Task: estimate the DFT (PBE) result for ordered Sn1.5GeSi0.5N4 (Pm) (+1.5% [100] uniaxial strain, lateral dimensions fixed).
Answer: strain energy 1.543 meV/atom and uniaxial tensile stress (negative in compression) 2.540 GPa

Q: What does optB88-vdW give for RbCdSb (P4/nmm) (+2.4% biaxial strain in the (001) plane) (remark: doubtful)?
A: The strain energy is 4.764 meV/atom.

Q: What does GFN1-xTB (tight binding) give for ordered InSb0.25As0.75 (P3m1) (ε_biax = +1.6% in the (0001) plane, all other strains zero)?
A: The strain energy is 5.114 meV/atom and the avg. in-plane stress (+ = tension) is 1.659 GPa.

Task: estimate the RPBE result for niningerite (MgS) (-1% [001] uniaxial strain).
Answer: strain energy 0.747 meV/atom and uniaxial tensile stress (negative in compression) -1.175 GPa

Q: What does DFT (PBE) give for FeCo5Pt6 (Cmmm) (ε_biax = +3% in the (001) plane, all other strains zero) (remark: doubtful)?
A: The strain energy is 34.83 meV/atom.

Q: What does MACE-MPA-0 (machine-learned potential) give for MnTe (Cmcm) (+2.4% [010] uniaxial strain, lateral dimensions fixed) (remark: doubtful: it relaxed to a cell whose proportions differ from the given one's by over 8%)?
A: The strain energy is 2.856 meV/atom and the uniaxial tensile stress (negative in compression) is 1.570 GPa.

Task: estimate the MACE-MPA-0 (machine-learned potential) result for Sr2FeTaO6 (P4/mmm) (+1.5% [100] uniaxial strain, lateral dimensions fixed).
Answer: strain energy 2.607 meV/atom and uniaxial tensile stress (negative in compression) 4.134 GPa

Q: What does PET-OMat-S (machine-learned potential) give for Ti2Ag (I4/mmm) (+1.5% [110] uniaxial strain)?
A: The strain energy is 0.903 meV/atom and the uniaxial tensile stress (negative in compression) is 1.103 GPa.

Task: estimate the MACE-MPA-0 (machine-learned potential) result for LaYO3 (P-3m1) (-0.5% biaxial strain in the (10-10) plane).
Answer: strain energy 0.127 meV/atom and avg. in-plane stress (+ = tension) -0.273 GPa

Q: What does PET-OMat-S (machine-learned potential) give for Ba2TiSnO6 (Pmm2) (+1.5% [001] uniaxial strain)?
A: The strain energy is 1.281 meV/atom and the uniaxial tensile stress (negative in compression) is 1.899 GPa.

Task: estimate the MACE-MPA-0 (machine-learned potential) result for Mn2Te3 (R-3c) (+1.6% biaxial strain in the (0001) plane, other dimensions held).
Answer: strain energy 2.666 meV/atom and avg. in-plane stress (+ = tension) 1.037 GPa

Q: What does PET-OMAD-S (machine-learned potential) give for Pb2SnNb3O9 (P-3m1) (+2% [11-20] uniaxial strain)?
A: The strain energy is 1.681 meV/atom and the uniaxial tensile stress (negative in compression) is 2.088 GPa.

Q: What does PET-OMat-S (machine-learned potential) give for GdPt2AgZn2 (Imm2) (-1.2% (001) biaxial strain)?
A: The strain energy is 2.722 meV/atom and the avg. in-plane stress (+ = tension) is -2.131 GPa.

Task: estimate the DFT (PBEsol) result for stishovite (SiO2) (P42/mnm) (-1.5% uniaxial strain along [100]).
Answer: strain energy 1.885 meV/atom and uniaxial tensile stress (negative in compression) -4.777 GPa

Task: estimate the DFT (PBE) result for Ga8P5As3 (Pm) (+0.5% biaxial strain in the (100) plane).
Answer: strain energy 0.537 meV/atom and avg. in-plane stress (+ = tension) 0.778 GPa

Q: What does PET-OMat-S (machine-learned potential) give for ordered Ta0.5Nb0.5As0.5P0.5 (Imm2) (-0.8% [010] uniaxial strain)?
A: The strain energy is 0.654 meV/atom and the uniaxial tensile stress (negative in compression) is -1.560 GPa.

Task: estimate the DFT (PBEsol) result for ordered HgS0.5Te0.5 (P3m1) (+2% [0001] uniaxial strain, lateral dimensions fixed).
Answer: strain energy 2.663 meV/atom and uniaxial tensile stress (negative in compression) 1.622 GPa

Task: estimate the r2SCAN meta-GGA result for Al3NP2 (P3m1) (-1.5% (0001) biaxial strain).
Answer: strain energy 5.399 meV/atom and avg. in-plane stress (+ = tension) -3.432 GPa

Q: What does DFT-LDA give for CdSnF6 (R-3) (+4.5% biaxial strain in the (0001) plane) (remark: doubtful: it relaxed to a cell whose proportions differ from the given one's by over 8%)?
A: The strain energy is 5.563 meV/atom and the avg. in-plane stress (+ = tension) is 1.437 GPa.

Task: estimate the GFN1-xTB (tight binding) result for WTi4C5 (R-3m) (+2.4% [0001] uniaxial strain).
Answer: strain energy 5.687 meV/atom and uniaxial tensile stress (negative in compression) 7.748 GPa

Q: What does MACE-MPA-0 (machine-learned potential) give for ordered AlP0.25As0.5Sb0.25 (Pmm2) (-0.5% [001] uniaxial strain)?
A: The strain energy is 0.113 meV/atom and the uniaxial tensile stress (negative in compression) is -0.300 GPa.

Task: estimate the PET-OMAD-S+D3(BJ) (machine-learned potential) result for ordered Hf0.75Zr0.25O2 (C2/m) (-3% (001) biaxial strain).
Answer: strain energy 19.72 meV/atom and avg. in-plane stress (+ = tension) -8.617 GPa

Task: estimate the PET-OMat-S (machine-learned potential) result for ordered Hg0.5Zn0.5S (P3m1) (ε_biax = -3% in the (0001) plane, all other strains zero).
Answer: strain energy 17.23 meV/atom and avg. in-plane stress (+ = tension) -4.198 GPa

Task: estimate the MACE-MPA-0+D3(BJ) (machine-learned potential) result for Cd3SiO5 (P4/nmm) (+1% (001) biaxial strain).
Answer: strain energy 0.963 meV/atom and avg. in-plane stress (+ = tension) 1.151 GPa